Computed values

| Crystal | System | Method | Remark | Bond dissociation energy D_0 [eV] |
|---|---|---|---|---|
| ZrF2(NH2) → ZrF(NH2) + F (gas phase) | - | r2SCAN-D4//ωB97X-D3(BJ) | not checked against measurements; a ground state's spin is unsure | 7.00 |
| gas-phase dissociation GaMe3(NCMe) → GaMe3 + MeCN | NCMe: acetonitrile | r2SCAN-D4//ωB97X-D3(BJ) | not checked against measurements | 0.47 |
| scission of a free S2F10 molecule yielding two separate SF5 fragments | parent molecule: disulfur decafluoride | PBE0-D3(BJ)//ωB97X-D3(BJ) | not checked against measurements | 1.38 |
| gas-phase dissociation Ir(hfac)(C2H4)2 → Ir(hfac)(C2H4) + C2H4 | hfac: hexafluoroacetylacetonato | B2GP-PLYP-D3(BJ)//ωB97X-D3(BJ) | not checked against measurements | 2.58 |
| BCl2(OH) → BCl(OH) + Cl (gas phase) | - | B2GP-PLYP-D3(BJ)//ωB97X-D3(BJ) | not checked against measurements | 5.06 |
| bond scission in a free Se(CF3)2 molecule to form Se(CF3) and CF3 | - | r2SCAN-D4//ωB97X-D3(BJ) | not checked against measurements | 2.57 |
| HCNH → HNC + H (gas phase) | parent molecule: iminomethyl radical | CCSD(T)//ωB97X-D3(BJ) | not checked against measurements | 1.34 |
| the gas-phase dissociation Ru(C6H6)(C4H6) → Ru(C4H6) + C6H6 | ligand: butadiene | ωB97M-V//ωB97X-D3(BJ) | not checked against measurements | 2.95 |
| Pd + O dissociation channel of the isolated PdO molecule | - | PBE0-D3(BJ)//ωB97X-D3(BJ) | not checked against measurements | 2.40 |
| Ru + S dissociation channel of the isolated RuS molecule | - | B2GP-PLYP-D3(BJ)//ωB97X-D3(BJ) | not checked against measurements; an atom's spin-orbit lowering may be too small | 4.08 |
| gas-phase dissociation SiCl3(OSiMe3) → SiCl3 + OSiMe3 | - | B2GP-PLYP-D3(BJ)//ωB97X-D3(BJ) | not checked against measurements | 5.94 |
| bond scission in a free WF2(OH) molecule to form WF2 and OH | - | PBE0-D3(BJ)//ωB97X-D3(BJ) | not checked against measurements; a ground state's spin is unsure | 4.51 |
| SiH2BrI → SiH2I + Br (gas phase) | - | PBE0-D3(BJ)//ωB97X-D3(BJ) | not checked against measurements | 3.79 |
| ZnCl2(OH2) → ZnCl(OH2) + Cl (gas phase) | - | PBE0-D3(BJ)//ωB97X-D3(BJ) | not checked against measurements | 4.49 |
| the gas-phase dissociation TaO2Br → TaO2 + Br | - | CCSD(T)//ωB97X-D3(BJ) | not checked against measurements | 3.91 |
| MoO2Cl → MoOCl + O (gas phase) | - | CCSD(T)//ωB97X-D3(BJ) | not checked against measurements; some of this molecule's thresholds have a large triples correction | 6.32 |